1. the reaction Ni(EtCp)2* → Ni(cyclo[C(CHCH3)CHCHCHCH])(EtCp)* + H* on Ni/Si-terminated NiSi(111) precovered with 3.9 I per nm², 1.54 nm² cell: r2SCAN+rVV10//rev-vdW-DF2 (remark: the same calculation in rev-vdW-DF2 missed its lab check on clean surfaces' barriers; the layer rearranges into a higher form than its reference, and a lower one may exist; any barrier to entering the layer is left out) TS energy vs. gas-phase reactant -0.59 eV
2. the reaction Rh(C2H4)2(Cp)* → Rh(C2H4)(Cp)* + C2H4* on Rh(211) precovered with 11.2 H per nm², 1.78 nm² cell: RPBE//rev-vdW-DF2 (remark: further bonds break past the saddle) TS energy vs. gas-phase reactant 0.73 eV
3. SiH4* → SiH3* + H* on F-precovered, Si-terminated tetragonal WSi2(112) (16.9 F/nm²), slab area 1.24 × 10⁻¹⁴ cm² per cell: rev-vdW-DF2 (remark: this method missed its lab check on clean surfaces' barriers; the layer has a lower arrangement that the search missed; the surface itself rearranges; the layer rearranges into a higher form than its reference, and a lower one may exist; may include a further rebuilding of the surface) TS energy vs. gas-phase reactant 1.55 eV, change in transition-state energy from the clean surface, with both energies relative to the gas 1.32 eV
4. dissociation CH3CH2OH* → CH3CHOH* + H* on the Mo(110) surface precovered with 1.1 toluene molecules per nm², slab area 1.75 × 10⁻¹⁴ cm² per cell: RPBE//rev-vdW-DF2 (remark: any barrier to entering the layer is left out) TS energy vs. gas-phase reactant 0.75 eV